arsenic tritelluride in C2/m, No. 12, under uniaxial strain of +0.8% in the [100] direction / PBE+D3(BJ) / lowest q = 0 optical phonon frequency ν_opt (minus sign if imaginary): 46.94 cm-1
ZnHgCd2Te4 in P3m1, No. 156 / PBE / lowest q = 0 optical phonon frequency ν_opt (minus sign if imaginary): 18.98 cm-1
ZrCuLiS3 in Cmcm, No. 63 / PET-OMat-S (machine-learned potential) / lowest q = 0 optical phonon frequency ν_opt (minus sign if imaginary): -38.42 cm-1
VMoW2S8 in Pmm2, No. 25 / GFN1-xTB (tight binding) / lowest q = 0 optical phonon frequency ν_opt (minus sign if imaginary): 20.06 cm-1
NiCoRu in I4mm, No. 107 / MACE-MPA-0 (machine-learned potential) / lowest q = 0 optical phonon frequency ν_opt (minus sign if imaginary): 144.7 cm-1
NbSe2F in P4/mmm, No. 123 / SevenNet-l3i5 (machine-learned potential) / lowest q = 0 optical phonon frequency ν_opt (minus sign if imaginary): -93.53 cm-1
Al2Ga2N3Sb in P3m1, No. 156 / PET-OMat-S (machine-learned potential) / lowest q = 0 optical phonon frequency ν_opt (minus sign if imaginary): 43.35 cm-1
Zr3CN in R3c / PET-OMAD-S (machine-learned potential) / lowest q = 0 optical phonon frequency ν_opt (minus sign if imaginary): 135.9 cm-1
CuAu-ordered Ga2SbAs in P-4m2, +1.5% biaxial strain in the (100) plane / PW91 / lowest q = 0 optical phonon frequency ν_opt (minus sign if imaginary): 60.27 cm-1
ZnCdTe2 in R3m, No. 160, +2% biaxial strain parallel to (0001) / PET-OMat-S (machine-learned potential) / lowest q = 0 optical phonon frequency ν_opt (minus sign if imaginary): 32.82 cm-1
Mo2SeTe3 in P3m1, No. 156, under uniaxial strain of +1% in the [11-20] direction / PBE+D3(BJ) / lowest q = 0 optical phonon frequency ν_opt (minus sign if imaginary): 30.41 cm-1
Sn3Ge3N8 in R-3m / SevenNet-0 (machine-learned potential) / lowest q = 0 optical phonon frequency ν_opt (minus sign if imaginary): 117.4 cm-1